monoclinic HfO2, (Ti_{Hf} + Li_{i}) complex, energetically preferred configuration in each charge state; DFT (r2SCAN) (remark: the supercell may bias an open shell's anisotropy; not checked against measurements); biaxial strain coefficient of the formation energy, (001) plane, tensile strain positive, charge state q = 0: 1 meV/%; strain derivative of the defect formation energy under uniaxial tension along [100], charge state 0: -13 meV/%